Simulation summary

| crystal | system | method | remark | Zr 3d XPS chemical shift relative to the defect-free host [eV] | initial-state contribution to the Zr 3d core-level shift relative to the perfect crystal [eV] | screening contribution to the Zr 3d binding-energy shift with respect to the pristine crystal [eV] |
|---|---|---|---|---|---|---|
| m-zirconia | substitutional N impurity at the O site next to a substitutional Si impurity at the Zr site, charge -1, on the O site with 4 Zr at 2.15 to 2.27 Å, atom: Zr with 6 O at 2.09 to 2.24 Å and 1 N at 2.28 Å, 2.3 Å from the defect | r2SCAN ΔSCF | such values missed their lab check, which had only other elements | -0.43 | -0.34 | -0.09 |